Computed values

optB88-vdW gives ZrNbMoCu (F-43m, #216) a V/N of 17.1 Å³ per atom.
MACE-MPA-0 (machine-learned potential) gives Zn2SnSiAs4 (I-42m, #121) a stiffness matrix element C44 of 36.24 GPa, a Hill-averaged Poisson ratio of 0.313, a polycrystalline longitudinal sound velocity of 4.578 km s⁻¹, a polycrystalline shear wave velocity of 2.388 km s⁻¹ and a θD from elastic constants of 275.1 K.
TASK predicts that GaAl3As3Sb (Amm2, #38) has a harmonic average of the effective mass of holes over crystal directions of 0.260 m0.
MACE-MPA-0 (machine-learned potential) gives RuNi2Zn3 (P4/mmm, #123) a V/N of 12.7 Å³ per atom.
vdW-DF3-opt2 predicts that Ta2CSe2 (R-3m) has a V/N of 17.3 Å³ per atom.
r2SCAN gives TaNbSiC3 (P3m1, #156) (on the lattice of TaCrSiC3) (remark: without LO-TO splitting) a top zone-centre optical mode of 822 cm⁻¹.
HISS predicts that CoMo3 (Immm) (-0.5% uniaxial strain along [001]) has a magnetic moment of 0.58 μ_B/atom.
rev-vdW-DF2 predicts that NbW2Si6 (C222, #21) has a density of states N(E) averaged over approximately EF ± 0.2 eV of 0.245 states/eV per atom.
HSE06 predicts that Sn2Ge2S3Se (Cm, #8) (-2% biaxial strain in the (001) plane) has a computed bandgap energy of 0.00 eV.
MACE-MPA-0+D3(BJ) (machine-learned potential) predicts that CsK3Au2Bi2 (Pm, #6) has a V/N of 36.2 Å³ per atom.
LDA predicts that TiPd5Sb (P4/mmm) has a density of states N(E) averaged over approximately EF ± 0.2 eV of 0.629 states/eV per atom.
PBEsol predicts that ScZrSnC (P63mc, #186) has a lowest zone-centre optic mode frequency (negative when imaginary) of 62.02 cm⁻¹, an ab-plane electron-phonon resistivity at 300 K of 10.46 μΩ-cm, a c-axis electron-phonon resistivity at 300 K of 149.5 μΩ-cm, an electron-phonon coupling parameter of 0.178 and an electron mean free path λ (300 K) of 14.78 nm.
r2SCAN predicts that ZnBr3 (C2, #5) has a K0 of 7 GPa.
N12 predicts that Ru3IrGeSi3 (R3, #146) has a formation energy per atom of -0.72 eV per atom.
r2SCAN gives RbInO2 (R-3m, #166) a V/N of 15.6 Å³ per atom.
HSE06 predicts that BaZn2GeSn (I4mm, #107) has a formation energy per atom of -0.42 eV per atom.